Computed values

One CH4 molecule in densified form of amorphous SiO2 (guest at the saddle point in one glass model's migration bottleneck, inside a ring with 7 Si and 7 O members, centred 1.84 Å from the nearest atom before gas insertion, tightest contact H to O 1.99 Å) was studied in r2SCAN+rVV10 (remark: the glass is a bond-switching model), where its harmonic wavenumber of the guest with the glass held still (7th highest mode) equals 1410 cm-1, its harmonic wavenumber of the guest with the glass held still (8th highest mode) equals 1400 cm-1, its harmonic wavenumber of the guest with the glass held still (9th highest mode) equals 1390 cm-1, its harmonic wavenumber of the guest with the glass held still (10th highest mode) equals 740 cm-1, its harmonic wavenumber of the guest with the glass held still (11th highest mode) equals 560 cm-1 and its harmonic wavenumber of the guest with the glass held still (12th highest mode) equals 500 cm-1.

Within scalar-relativistic MP2, the C–Sn pair (neutral atoms, isolated) (state: lowest found, energy reference: free atoms) (remark: not checked against measurements) is found to have an interaction energy (0.45 Å apart) of 863.0 eV, an interaction energy (0.5 Å apart) of 643.9 eV, an interaction energy (0.6 Å apart) of 361.7 eV, an interaction energy (0.7 Å apart) of 209.1 eV, an interaction energy (0.8 Å apart) of 125.4 eV and an interaction energy (0.9 Å apart) of 77.33 eV.

Within transition-state theory on r2SCAN+rVV10, the reaction Ru(EtCp)2 → C14H17Ru* + H* (dissociative adsorption) on (2×2)-O/Ru(0001) with 1/4 ML of O at hcp sites (slab model with a 1.01 nm² lateral cell) (remark: this method missed its lab check on barriers) is found to have a log10 of the rate constant of crossing the barrier in s⁻¹ (from the adsorbed state, 100 °C) of 1.1, a log10 of the rate constant of crossing the barrier in s⁻¹ (from the adsorbed state, 200 °C) of 3.5, a log10 of the rate constant of crossing the barrier in s⁻¹ (from the adsorbed state, 300 °C) of 5.0 and a log10 of the rate constant of crossing the barrier in s⁻¹ (from the adsorbed state, 400 °C) of 6.1.

A Zn atom (bonded to 4 O; 2.64 Å from the defect) at interstitial H (charge -1; as a hydroxyl; nearest metals Ga at 2.5 Å, Ga at 2.5 Å, Zn at 2.6 Å, Zn at 3.0 Å and In at 3.3 Å) in amorphous InGaZnO4 was studied in HSE06 on r2SCAN geometries (remark: such values missed their lab check; a learned potential made the glass; it may ionize in a larger cell; metals trap two of the electrons, and in HSE06 such forms are almost never as stable as charge +1; includes a lasting rearrangement of the glass), where its quadrupole coupling C_Q of ⁶⁷Zn equals 21.9 MHz.

a 2-atom Ta cluster on monolayer WS2 (unreacted with the surface) was studied in HSE06+D3(BJ)//r2SCAN+rVV10 (remark: the same calculation in r2SCAN+rVV10 missed its lab check; a much lower form may have been missed; rests on an intact structure that is metastable against reacting with the surface; the heaped form may be barely stable, or a saddle), where its energy of the heaped or upright form less the flat-lying form equals 1.55 eV.

Within r2SCAN-D4//ωB97X-D3(BJ), the gas-phase ion-pair formation e⁻ + ReOCl3 → ReCl3⁺ + O⁻ + e⁻ (remark: not checked against measurements) is found to have a thermochemical threshold energy at 0 K of 13.17 eV.

an O vacancy near the interface of Si4O5N2 on Si(001) (4.7 Å into the amorphous Si4O5N2 from interface 1, total charge 0, reaction: among the atoms of Si-Si + a free H atom, a step that forms Si-H) was studied in r²SCAN (remark: one path at one site in one model; a more direct path may be much lower; a doubtful saddle; no saddle lies above both ends; more than one step, with one saddle converged; not checked against measurements), where its energy of the transition state relative to the neutral site alone and a free H atom equals -0.14 eV.

Within r²SCAN, a defect pair of chlorine replacing carbon and an interstitial hydrogen atom in 4H-SiC (4H polytype, charge +1, C1 symmetry, atom: the defect's H, with 1 Si as neighbours) is found to have a single-atom (Einstein) wavenumber (stiffest axis, with all other atoms held) of 2285 cm-1, a single-atom (Einstein) wavenumber (middle axis, with all other atoms held) of 1371 cm-1 and a single-atom (Einstein) wavenumber (softest axis, with all other atoms held) of 1275 cm-1.

Within HISS, a peroxy linkage formed by self-trapped holes (charge state +2) in an amorphous oxide of In and Ga in the atomic ratio 3:1 (location: within a few Å of O (VBM site), original bonds: In 2.02 Å, In 2.05 Å, In 2.10 Å, Fermi level: CBM, reference: defect-free film) (remark: a learned potential made the glass; not checked against measurements, and a related check on crystals missed; one site in one model) is found to have a formation energy (charge +2) of 3.68 eV.

Within optB88-vdW, ZrCl4 on bare C54-phase TiSi2(001) (intact molecule, surface coverage 0.64 nm^-2) (remark: not checked against measurements; partly dissociated, with a bond stretched by over 18%; the thin slab distorts; the surface is metastable, as it has a lower form) is found to have an adsorption energy (negative if bound) of -3.84 eV.

Within CCSD(T)//ωB97X-D3(BJ), the fragmentation of gaseous HC3N into C2H and CN⁻ upon electron capture (parent molecule: cyanoacetylene) (remark: not checked against measurements) is found to have a thermochemical threshold energy at 0 K of 2.63 eV.

An O atom (bonded to 2 Ga and 1 Zn at 1.82 to 2.00 Å) in amorphous indium gallium zinc oxide with an atomic ratio of In:Ga:Zn = 2:3:1 (non-defective cell, melt-quench realization 2) was studied in r2SCAN with semicore states (remark: such values missed their lab check; a learned potential made the glass), where its quadrupole coupling C_Q of ¹⁷O equals 6.44 MHz.

A surface Si atom (bonded to 4 Si; 1.9 Å below the surface's top heavy atom; one of 12 alike) of (110) face of silicon whose topmost atoms each carry a single hydrogen atom was studied in HSE06 ΔSCF on r2SCAN+rVV10 geometries, where its core-level Si 2p3/2 binding energy (from the vacuum level, calibrated to one measured line) equals 103.99 eV and its core-level Si 2p3/2 binding-energy shift (relative to the substrate's own line) equals 0.03 eV.

gaseous SiClBr⁺ (doublet, cation of: bromochlorosilylene) was studied in ωB97X-D3(BJ), where its harmonic wavenumber (mode 1 of 3 in ascending order) equals 157 cm-1, its harmonic wavenumber (mode 2 of 3 in ascending order) equals 464 cm-1 and its harmonic wavenumber (mode 3 of 3 in ascending order) equals 686 cm-1.

Within LDA, an antiparallel bilayer of ZrSe2 on GaSe midway between AbbA BaC and AbbA CbA stacking (sites lettered from the bottom, anions in capitals, strained to a common lattice) (remark: not checked against measurements) is found to have an energy relative to AbbA BaC stacking of 0.95 meV per unit cell, an interlayer spacing between the facing atomic planes of 3.088 Å and an electrostatic potential step (vacuum above minus below) of -132.5 mV.

the gas-phase dissociative electron attachment e⁻ + IrCp(CO)(NCMe) → Ir(CO)(NCMe)⁻ + Cp (NCMe: acetonitrile) was studied in r2SCAN-D4//ωB97X-D3(BJ) (remark: not checked against measurements; a ground state's spin is unsure), where its thermochemical threshold energy at 0 K equals 2.30 eV.

Within HISS, missing oxygen atom in amorphous In-Ga oxide with an In-to-Ga atomic ratio of 2:1 (number of atoms: 180, sample index: 6, Fermi level: CBM, reference: ½O2) (remark: a learned potential made the glass; not checked against measurements; the highest saddle's energy is only estimated; corrected for the glass's own relaxation) is found to have a lowest formation energy plus long-range migration barrier (charge +2) of 4.05 eV.

a short-circuited Pd(001)/KNbO3(001)/Pd(001) capacitor with a tetragonal P4mm film (17 cation planes thick, ending in NbO2, fcc Pd strained to fit the film, abrupt single-domain model) was studied in r2SCAN+rVV10 (remark: not checked against measurements; carriers spilled into the film in r2SCAN+rVV10, so barriers and fields reflect a pinned band edge, not the interface), where its out-of-plane polarization in the film's middle as a share of the bulk's equals 81 %.

O_Se point defect in unsupported puckered 2D SnSe was studied in HSE06 (remark: such sites, shapes and spins missed their lab check), where its net spin moment (charge 0) equals 0.0 μB, its distance from the O atom to its nearest neighbour, Sn (charge 0) equals 2.11 Å, its Bader charge of the O atom (charge 0) equals -1.33 e, its net spin moment (charge -1) equals 1 μB, its distance from the O atom to its nearest neighbour, Sn (charge -1) equals 2.08 Å and its Bader charge of the O atom (charge -1) equals -1.35 e.

Within LDA, the tetragonal P42/nmc phase of ZrO2 with Mo substituting on 12.5% of the cation sublattice, charge-balanced by vacancies on 6.25% of the cation sites (zero pressure, one Zr26Mo4O64 SQS) (remark: not checked against measurements; the tetragonal cell is distorted, and is tetragonal only on average) is found to have a theoretical band gap (counting any defect levels) of 2.3 eV.

the sublimation Ta4F20(s) → Ta4F20(g) (molecular crystal, space group C2/m, 1 formula unit per primitive cell) was studied in r2SCAN-D4//rev-vdW-DF2 (remark: the same calculation in rev-vdW-DF2 missed its lab check on differences between like compounds), where its static sublimation energy (no vibrations) equals 129.8 kJ/mol, its sublimation enthalpy at 298 K equals 124.9 kJ/mol and its D4 dispersion part of the static sublimation energy equals 52.2 kJ/mol.

Within B3LYP-D4/C-PCM, the first transition state in the aqueous oxidation of the Ge-Si bond of Ge(SiH3)2F-SiH3 (a cluster model of SiGe) by H2O2 (3 further explicit waters, etchant at 1 mol/L, multistep oxidation; at this point: Si-O forms and 2 H transfers) is found to have a Ge-Si distance (bond to the leaving group) of 2.406 Å and a magnitude of the imaginary frequency of 447 cm-1.

Within PBE0-D3(BJ)/SMD//B3LYP-D4, the aqueous cleavage of the Si-O bond of Si(CH3)3-OSiH3 (a cluster model of a low-k organosilicate) by water (helped by H2PO4⁻) (3 additional explicit water molecules, 1 M etchant, direct pathway without adduct formation) (remark: this method missed its lab check) is found to have a Gibbs energy of the reactant complex relative to the separated reactants (25 °C) of 16.2 kJ/mol, a Gibbs energy of the transition state relative to the separated reactants (Si-O forms, Si-O breaks and 4 H transfers, 25 °C) of 131.1 kJ/mol and a Gibbs energy of the product complex relative to the separated reactants (25 °C) of 24.5 kJ/mol.

Within ωB97M-V/SMD//B3LYP-D4 with no outer waters, the aqueous conversion of [La(HO2)2(H2O)5]⁺ (distorted tricapped trigonal prismatic, singlet, ligand bound by 2 O and 2 OH, protonated at coordinated O ×2) to [La(HO2)2(H2O)6]⁺ (capped square antiprismatic, singlet, ligand bound by 2 O and 1 OH, protonated at O and coordinated O) (balanced by liquid water; ligand, in any protonation state: peroxide) (remark: not checked against measurements) is found to have a standard Gibbs energy change at 25 °C of 18.3 kJ/mol.

the Σ5 (001) twist grain boundary in diamond-cubic Ge was studied in HSE06 (remark: from thin grains and few k-points, so it can be tenths of an eV off), where its theoretical band gap equals 0.75 eV, its highest occupied level relative to the bulk valence band maximum equals -0.26 eV and its lowest empty level relative to the bulk conduction band minimum equals -0.22 eV.

polar orthorhombic HfO2 with Ce substituting for 6.25% of the cations ((111) film, εxx = εyy = -3%, single SQS cell (Hf30Ce2O64)) was studied in r2SCAN+rVV10 (remark: not checked against measurements), where its mean static permittivity (at fixed strain) equals 21.2, its static permittivity normal to the film (at fixed strain) equals 23.1, its mean optical permittivity equals 4.90, its static permittivity along the long axis a (at fixed strain) equals 18.5, its static permittivity along b (at fixed strain) equals 22.1 and its static permittivity along the polar axis c (at fixed strain) equals 22.8.

wurtzite-structure AlN with 12.5% cation-site occupancy by silicon and 4.17% charge-compensating metal-site vacancies (zero pressure, one Al40Si6N48 SQS) was studied in r2SCAN+rVV10 (remark: not checked against measurements), where its lattice constant a equals 3.088 Å and its lattice constant c equals 4.945 Å.

Within ωB97X-D3(BJ), the product adduct in the gas-phase ligand-exchange reaction of NbCl5 with AlI3 to give NbCl4I and AlClI2 (singlet state) is found to have a Al-Cl distance (bond that the reaction forms) of 2.23 Å and a Al-Cl Mayer bond order (bond that the reaction forms) of 0.71.

Within r2SCAN molecular dynamics, one impact of a neutral 25 eV Ar atom on clean Si0.5Ge0.5(100) p(2x2) slab with tilted dimers (normal impact, in-plane distance from the aim point 0.80 Å for outermost-layer Ge and 1.81 Å for Ge at depth 1.5 Å, sample at 0 K, depths referenced to the topmost host atom, negative outward) (remark: one trajectory, not a mean) is found to have a kinetic energy of the slab (at 226.4 fs) of 5.69 eV.

A defect pair of carbon replacing boron and a boron vacancy in c-BN (charge-state-specific ground-state geometry) was studied in r²SCAN (remark: not checked against measurements), where its lowest principal value of the elastic dipole (positive if it expands the crystal) (charge 0) equals -4.1 eV, its middle principal value of the elastic dipole (positive if it expands the crystal) (charge 0) equals -3.2 eV and its highest principal value of the elastic dipole (positive if it expands the crystal) (charge 0) equals 6.2 eV.

A surface O atom (bonded to H and Zr, and to Si of the adsorbate; donating an H bond to Cl; 0.5 Å above the adsorbate-free surface's top heavy atom) beside reacted SiMe3Cl (split into C3H9Si (on O) and Cl (on Zr)) on hydroxylated monoclinic ZrO2(-111), with 4.5 bridging OH per nm² (coverage 0.75 per nm²) was studied in r2SCAN ΔSCF on r2SCAN+rVV10 geometries (remark: its lab check passed, but had no case like this; other products may be lower), where its core-level O 1s binding energy (from the vacuum level of the adsorbate-free surface, calibrated to one measured line) equals 537.20 eV, its core-level O 1s binding-energy shift (relative to the substrate's own line) equals 2.54 eV, its initial-state part of the O 1s shift (relative to the substrate's own line) equals 1.36 eV and its final-state (screening) part of the O 1s shift (relative to the substrate's own line) equals 1.18 eV.

Within harmonic transition-state theory on optB88-vdW//rev-vdW-DF2, CH3CH2CH* → CH3CH2C* + H* on the Si-terminated (10-11) surface of hexagonal MoSi2 (remark: the same calculation in rev-vdW-DF2 missed its lab check on barriers) is found to have a log10 of the forward rate constant in s⁻¹ (200 °C) of 5.6, a log10 of the forward rate constant in s⁻¹ (300 °C) of 6.9, a log10 of the forward rate constant in s⁻¹ (400 °C) of 7.8 and a log10 of the backward rate constant in s⁻¹ (300 °C, per site at unit coverages) of 8.1.